Computed values

## Sc3IrGe3 (Cmcm), 193Ir Mössbauer spectrum
r²SCAN results
Ir quadrupole splitting: 1.58 mm/s
Vzz(Ir): 9.79 ×10²¹ V/m²
ηQ(Ir): 0.53

## amorphous indium-selenium-sulfur (10 at.% In, 19 at.% Se and 71 at.% S)
r²SCAN results
static relative permittivity: 7.787

## cubic gallium arsenide (100)/tetragonal AlInP2(001) [zincblende (100)] interface, fit 4
r2SCAN+rVV10 results
dipole-induced energy shift at the interface: -0.15 eV

## tetragonal Zn3FeSc4 (P4/mmm, #123)
r²SCAN results
C44: 38.8 GPa

## NaIr4P12 (Im-3)
r²SCAN results
Vzz(Ir): -2.66 ×10²¹ V/m²
ηQ(Ir): 0.00
absolute value of eQV_zz/h at the iridium nucleus: 52.5 MHz
position of the highest-frequency peak in the iridium NQR spectrum: 26.3 MHz

## tetragonal Cd3SiO5 (P4/nmm, #129), O self-interstitial
r2SCAN with HSE06 band edges results
transition level (0/2−) above Ev: 2.51 eV
transition level (0/2−) below Ec: 0.01 eV

## tetragonal Ga4PtRh3Y2 (P-4m2, #115)
r²SCAN results
Vzz(Pt): 17.8 ×10²¹ V/m²
ηQ(Pt): 0.00

## rhombohedral VTi3GaSe8 (R3m, #160)
r2SCAN + SOC results
magnetocrystalline anisotropy coefficient: -0.054 MJ/m³
E_MAE: -0.096 meV per magnetic atom

## monoclinic AuAgMg3 (C2/m, #12)
r²SCAN results
Vzz(Au): 2.13 ×10²¹ V/m²
ηQ(Au): 0.41
absolute value of eQV_zz/h at the gold nucleus: 28.2 MHz
position of the highest-frequency peak in the gold NQR spectrum: 14.5 MHz

## β-Sr2SiO4, Fe replacing Sr, site 4e at 0.31 0.16 0.08
r2SCAN with HSE06 band edges results
zero-phonon line energy E_ZPL for capture of an electron by the defect with charge +1: 4.13 eV
Franck–Condon shift for electron capture at charge +1: 1.37 eV
mean phonon energy ħω for electron capture at q = +1: 63 meV
classical barrier for nonradiative electron capture in the +1 charge state: 1.39 eV
vertical emission energy for radiative electron capture by the +1 state: 2.76 eV
FWHM at 300 K of the luminescence from electron capture by a centre of charge +1: 0.76 eV

## monoclinic UPbK2Br8 (P2/m, #10)
r2SCAN+U shifted to the HSE06 gap results
ideal solar conversion efficiency of a 0.5 micron thick PV cell without phonon-assisted absorption: 3.5 %

## orthorhombic IrNi2Hf3 (Cmmm, #65)
r²SCAN results
absolute value of eQV_zz/h at the iridium nucleus: 327 MHz
position of the highest-frequency peak in the iridium NQR spectrum: 182 MHz

## a-SiO2/V3Zr interface
r²SCAN results
remark: a learned potential made the glass; the effective work function missed its lab check
unrelaxed W_sep: 2.308 J/m2

## t-ZrO2, interstitial Ti atom, in the growth that favours it most
r2SCAN with HSE06 band edges results
remark: further charges may be stable
formation energy with the Fermi level at midgap: -1.31 eV

## orthorhombic Sn2Au2Mg5 (Cmce, #64), recoil-free γ-ray resonance absorption by gold-197
r²SCAN results
Au quadrupole splitting: -1.76 mm/s
Vzz(Au): -16.3 ×10²¹ V/m²
ηQ(Au): 0.35

## orthorhombic SnScSe3 (Cmc2_1, #36)
r2SCAN + SOC results
remark: The undoped crystal's own electrons and holes change the coefficient by 10 μV/K or more up to 10²¹ per cm³ at 300 K, up to 10²¹ at 600 K and up to 10²¹ at 900 K, and the second set's often at heavier doping and lower temperature too. Those values, of which some even have their sign reversed, hang on the overlap, and on giving electrons and holes the same relaxation time. r2SCAN can close a real gap. HSE06 gives these bands no gap
intrinsic thermopower at 300 K with a scattering rate proportional to the density of states: 0 uV/K
intrinsic thermopower at 600 K with a scattering rate proportional to the density of states: -1 uV/K
intrinsic thermopower at 900 K with a scattering rate proportional to the density of states: -4 uV/K

## orthorhombic SnAuGdTe3 (Cmcm, #63)
r2SCAN+rVV10 results
Vzz(Au): 4.47 ×10²¹ V/m²
ηQ(Au): 0.51

## BaAg2O4 (I41/a), holes
HSE06 + SOC results
remark: The holes are so heavy that they may hop rather than move in bands, which the calculation assumes
Seebeck coefficient α for a doping density of 1e+18/cm³ at 900 K: 899 uV/K
Seebeck coefficient α for a doping density of 1e+19/cm³ at 900 K: 700 uV/K
Seebeck coefficient α for a doping density of 1e+20/cm³ at 900 K: 502 uV/K
Seebeck coefficient α for a doping density of 1e+21/cm³ at 900 K: 304 uV/K

## tetragonal ordered CdTe0.2S0.8 (I-4m2, #119)
HSE06 + SOC results
ratio of electrical conductivity to relaxation time at 600 K without doping: 3.3e-05 ×10¹⁸ per Ω m s

## hexagonal molybdenum ditelluride (0001)/cubic boron arsenide (111)B interface
r2SCAN+rVV10 results
dipole-induced potential shift at the interface: -0.85 eV

## ZnWN2 (P63/mmc), Zn on W's site
HSE results
double acceptor level (−/2−) above Ev: 0.11 eV
double acceptor level (−/2−) below Ec: 0.85 eV

## tetragonal IrLaAs (I4_1md, #109), recoil-free γ-ray resonance absorption by iridium-193
r²SCAN results
Ir quadrupole splitting: 5.99 mm/s
Vzz(Ir): 38.5 ×10²¹ V/m²
ηQ(Ir): 0.24

## tetragonal AuCuYSi2 (I-4m2, #119), recoil-free γ-ray resonance absorption by gold-197
r²SCAN results
Au quadrupole splitting: -1.14 mm/s
Vzz(Au): -10.8 ×10²¹ V/m²
ηQ(Au): 0.00

## CaAs2 (Cmcm)
r²SCAN results
VLT (10 nm film): 44 %